Computed values

1. diamond cubic Si (space group Fd-3m), substitutional gold dopant neighboring a lithium interstitial, charge +1, spin 3/2, about C3v symmetry, nucleus: Si with 4 Si at 2.35 to 2.36 Å, 5.86 Å from the atom with the most spin, mean of 3 alike: HSE06 hybrid DFT (remark: the ground state is unsure) Voronoi spin population of the atom 0.038 electrons, spin-up minus spin-down s occupation in the atom's PAW sphere 0.002 electrons, p contribution to the site's PAW-sphere spin magnetisation 0.016 electrons, d contribution to the site's PAW-sphere spin magnetisation 0.001 electrons
2. 4H-SiC (space group P63mc), Si on C's site next to interstitial O, 4H polytype, charge -1, spin 1/2, on the hexagonal site of C, about Cs symmetry, nucleus: Si with 4 C at 1.88 to 1.89 Å, 4.89 Å from the atom with the most spin: PBEsol on HSE06 geometries (remark: this charge is never the stable one) Voronoi spin population of the atom 0.019 electrons
3. polar orthorhombic HfO₂ (space group Pca2₁), carbon substituting for oxygen neighboring yttrium substituting for hafnium, charge 0, spin 1/2, on the O site with 4 Hf at a mean 2.18 Å, about C1 symmetry, nucleus: Hf with 6 O at 2.03 to 2.23 Å and 1 C at 2.21 Å, 2.21 Å from the atom with the most spin: HSE06 hybrid DFT (remark: the electron may be partly the host's own) Voronoi spin population of the atom -0.002 electrons, d contribution to the site's PAW-sphere spin magnetisation -0.004 electrons
4. zinc-blende Si₀.₅Ge₀.₅, chromium substituting for silicon, an ordered alloy, charge 0, spin 1, about Td symmetry, nucleus: Si with 4 Ge at 2.40 Å, 5.53 Å from the atom with the most spin, mean of 6 alike: PBEsol on HSE06 geometries (remark: may be spin-contaminated) Voronoi spin population of the atom -0.001 electrons
5. rutile SnO₂, indium substituting for tin, charge 0, spin 1/2, about Cs symmetry, nucleus: Sn with 6 O at 2.06 to 2.08 Å, 4.78 Å from the atom with the most spin, mean of 2 alike: DD-PBE0 on HSE06 geometries Voronoi spin population of the atom 0.000 electrons
6. diamond-cubic Ge (space group Fd-3m), single vacancy neighboring a fluorine interstitial, at the measured lattice, charge 0, spin 1/2, about Cs symmetry, nucleus: Ge with 3 Ge at 2.43 to 2.46 Å and 1 F at 2.80 Å, with the most spin: HSE06 hybrid DFT (remark: sensitive to the k-mesh) Voronoi spin population of the atom 0.476 electrons, spin-up minus spin-down s occupation in the atom's PAW sphere 0.057 electrons, p contribution to the site's PAW-sphere spin magnetisation 0.221 electrons, d contribution to the site's PAW-sphere spin magnetisation -0.001 electrons
7. beta-Si₃N₄, aluminum substituting for silicon neighboring hafnium substituting for silicon, charge 0, spin 1/2, about Cs symmetry, nucleus: Si with 4 N at 1.71 to 1.72 Å, 1.72 Å from the atom with the most spin: PBEsol on HSE06 geometries Voronoi spin population of the atom 0.006 electrons
8. zinc-blende GaAs, sulfur substituting for arsenic neighboring a hydrogen interstitial, charge +1, spin 1/2, about C3v symmetry, nucleus: Ga with 1 H at 1.76 Å and 3 As at 2.42 Å, 3.36 Å from the atom with the most spin: DD-PBE0 on HSE06 geometries (remark: this charge is never the stable one) Voronoi spin population of the atom 0.148 electrons
9. monoclinic ZrO₂ (space group P2₁/c), niobium substituting for zirconium neighboring a fluorine interstitial, charge -2, spin 1, about C1 symmetry, nucleus: O with 2 Zr at 2.01 to 2.03 Å and 1 Nb at 2.10 Å, 2.1 Å from the atom with the most spin: r2SCAN on HSE06 geometries Voronoi spin population of the atom 0.060 electrons
10. ordered Hf₀.₅Zr₀.₅O₂ (space group Pc), lanthanum substituting for zirconium neighboring tungsten substituting for hafnium, polar orthorhombic phase, Hf and Zr in alternate (001) planes, charge -3, spin 1, about C1 symmetry, nucleus: La with 8 O at 2.22 to 2.65 Å, part of the defect, 3.66 Å from the atom with the most spin: HSE06 hybrid DFT Voronoi spin population of the atom 0.008 electrons, d contribution to the site's PAW-sphere spin magnetisation 0.004 electrons, N_f↑ − N_f↓ in the atom's PAW sphere 0.002 electrons
11. zinc-blende GaP, arsenic substituting for gallium, charge -1, spin 1/2, about C3v symmetry, nucleus: P with 4 Ga at 2.35 to 2.36 Å, 5.39 Å from the atom with the most spin, mean of 3 alike: DD-PBE0 on HSE06 geometries (remark: a mean over unlike nuclei or directions) Voronoi spin population of the atom 0.012 electrons
12. α-Al₂O₃ (space group R-3c), carbon substituting for oxygen neighboring silicon substituting for aluminum, charge +1, spin 1, about C1 symmetry, nucleus: Si with 5 O at 1.78 to 1.92 Å and 1 C at 1.83 Å, part of the defect, 1.83 Å from the atom with the most spin: PBEsol on HSE06 geometries Voronoi spin population of the atom 0.009 electrons
13. quartz (SiO₂) (space group P3₂21), carbon substituting for oxygen neighboring a potassium interstitial, charge 0, spin 1/2, about C1 symmetry, nucleus: Si with 3 O at 1.61 to 1.65 Å and 1 C at 1.84 Å, part of the defect, 1.84 Å from the atom with the most spin: r2SCAN on HSE06 geometries Voronoi spin population of the atom 0.018 electrons
14. beta-Ga₂O₃, iron substituting for gallium neighboring germanium substituting for gallium, charge 0, spin 2, on the Ga site with 4 O at a mean 1.84 Å and the Ga site with 6 O at a mean 2.00 Å, about C1 symmetry, nucleus: O with 3 Ga at 1.85 to 2.06 Å and 1 Fe at 2.09 Å, 2.09 Å from the atom with the most spin, mean of 2 alike: r2SCAN on HSE06 geometries Voronoi spin population of the atom 0.048 electrons
15. A-La₂O₃, silicon substituting for lanthanum, charge 0, spin 1/2, about Cs symmetry, nucleus: La with 7 O at 2.35 to 2.76 Å, 4.06 Å from the atom with the most spin, mean of 2 alike: HSE06 hybrid DFT (remark: this charge is never the stable one; probably depends on the cell's size) Voronoi spin population of the atom 0.003 electrons, d contribution to the site's PAW-sphere spin magnetisation 0.002 electrons, N_f↑ − N_f↓ in the atom's PAW sphere 0.001 electrons
16. cubic Y2O3 (space group Ia-3), Sn on Y's site, charge 0, spin 1/2, on the Y site with 6 O at a mean 2.28 Å, about S6 symmetry, nucleus: Y with 6 O at 2.25 to 2.33 Å, 4.0 Å from the atom with the most spin, mean of 6 alike: r2SCAN on HSE06 geometries (remark: this charge is never the stable one) Voronoi spin population of the atom 0.004 electrons
17. zinc-blende InP (space group F-43m), Cd on In's site next to Cd on In's site, charge -1, spin 1/2, about C2v symmetry, nucleus: In with 4 P at 2.55 to 2.56 Å, 10.54 Å from the atom with the most spin, mean of 2 alike: PBEsol on HSE06 geometries (remark: probably depends on the cell's size) Voronoi spin population of the atom 0.002 electrons